DFT results

amorphous Si0.8Nb0.2O1.8N0.2 on GaN / dielectric-dependent PBE0 (remark: a learned potential made the glass) / calculated dielectric film band gap (Eg) 6.385 eV
amorphous Be0.5Si0.5O1.09N0.27 on Ge / dielectric-dependent PBE0 (remark: a learned potential made the glass; this method failed its lab check) / calculated dielectric film band gap (Eg) 7.398 eV
4H-SiC–a-Ga₀.₈Sr₀.₂O₁.₄ interface / dielectric-dependent PBE0 (remark: a learned potential made the glass) / calculated dielectric film band gap (Eg) 5.156 eV
ML WSe₂–a-Hf₀.₈Sc₀.₂O₁.₉ interface / dielectric-dependent PBE0 (remark: a learned potential made the glass; this method failed its lab check) / calculated dielectric film band gap (Eg) 6.232 eV
amorphous Ta0.7La0.3O1.6N0.4 on 4H-SiC / dielectric-dependent PBE0 (remark: a learned potential made the glass) / calculated dielectric film band gap (Eg) 4.250 eV
ML MoTe₂–a-B₀.₈Hf₀.₂O₁.₆ interface / dielectric-dependent PBE0 (remark: a learned potential made the glass; this method failed its lab check) / calculated dielectric film band gap (Eg) 9.036 eV
4H-SiC–a-Al₀.₉Si₀.₁O₁.₃₃N₀.₁₅ interface / dielectric-dependent PBE0 (remark: a learned potential made the glass) / calculated dielectric film band gap (Eg) 6.582 eV
GaN–a-Sr₀.₉Ga₀.₁O₁.₀₅ interface / dielectric-dependent PBE0 (remark: a learned potential made the glass) / calculated dielectric film band gap (Eg) 4.529 eV